DFT results

amorphous ternary oxide containing indium and gallium in a mole ratio of 2 to 1, O atom (bonded to 3 In and 1 Ga at 1.86 to 2.39 Å), melt-quench model no. 8, without defects by r2SCAN meta-GGA (remark: such values missed their lab check; a learned potential made the glass) => quadrupole coupling C_Q of ¹⁷O 3.72 MHz, field-gradient asymmetry η 0.48